formula, space group, system, method, remark, result
InNi₄Zr, "F-43m, No. 216", -, HISS, -, N(E) within ~0.4 eV of E_F 0.547 states/eV per atom
Cr₃HfN₆Ti₂, "P3m1, No. 156", "neutral nitrogen vacancy (site 2 of 6), 48-atom supercell, referenced to the pure elements", BEEF-vdW, doubtful: it includes the strain energy of another functional's geometry, formation energy E_f 2.2 eV
BaCu2Sb2Se6, P-1, "As substituting for Se (next to 1 Cu and 2 Sb), 1 in 18", MACE-MPA-0 (machine-learned potential), -, substitutional energy 0.9 eV
BaNiAuP, P4/nmm, "(100) surface, 7.7 Å film", HISS, doubtful: it includes the strain energy of another functional's geometry, surface energy 0.7 J/m²
AsSr, "P-6m2, No. 187", -, optB88-vdW, doubtful, N(E) within ~0.2 eV of E_F 0.043 states/eV per atom
KLi₂O₄V, "I-42m, No. 121", -, HSE06 hybrid DFT, -, volume 13 A^3/atom
Ge2Si, Pmm2, "neutral Ge vacancy (site 5 of 8), 48-atom cell, Si-rich", PET-MAD-S 1.6 (machine-learned potential), -, formation energy E_f 3.1 eV
Zr3VN4, Pm-3m, -, v2-sregTM, not the ground state, magnetization M 0.3 μB per atom
InO₂Sc₃, "Pmmn, No. 59", "cadmium replacing indium, 1/4 substitution", r2SCAN meta-GGA, -, unit-cell edge length a 3.510 Å; cell length b 10.63 Å; c-axis length 5.760 Å; average distance from the impurity site to the 6 nearest atoms 3.054 Å; relative change in volume per atom -0.552 %
CuInPt₂, "I4/mmm, No. 139", -, BLYP, doubtful: it includes the strain energy of another functional's geometry, E_form -0.3 eV atom⁻¹
SZr, "P4/nmm, No. 129", "magnesium replacing zirconium, Mg doping level: 25%", r2SCAN meta-GGA, -, N(E) within ~0.4 eV of E_F 0.284 states/eV per atom
Ge₂In₄Sr₃, "C2/m, No. 12", "(110) slab, thickness t = 17.2 Å", r2SCAN meta-GGA, -, N(E) within ~0.2 eV of E_F 0.168 states/eV per atom
HgSe₂Tl₂, "Pbam, No. 55", "(010) slab, thickness t = 11.4 Å", HSE06 hybrid DFT, -, computed bandgap 1.8 eV
AuMg₂Zn₃, "R-3m, No. 166", -, r2SCAN meta-GGA, -, E_form -0.3 eV atom⁻¹
Co₄Fe₄Ni₄PdPt₃, "C2/m, No. 12", -, BEEF-vdW, -, magnetization M 1.4 μB per atom
layered hexagonal MgMoN₂, -, "(11-20) slab, thickness t = 5.8 Å", GGA-PBEsol, -, surface energy 3.4 J/m²